Simulation summary

Q: What does DFT (r2SCAN) give for AcIn(PO4)2 (P-3)?
A: The energy above hull is 30 meV/atom, the cohesive energy is 5.71 eV/atom, the density is 5.51 g/cm³ and the formation energy with spin-orbit coupling is -2.759 eV/atom.